r2SCAN meta-GGA predicts that ordered CdS0.5Se0.5 in No. 186 (remark: without LO-TO splitting) has a highest-frequency Γ mode without LO–TO splitting of 290 1/cm.

DFT (PBEsol) predicts that In2AsP in P-4m2 (remark: without LO-TO splitting) has a highest-frequency Γ mode without LO–TO splitting of 296 1/cm.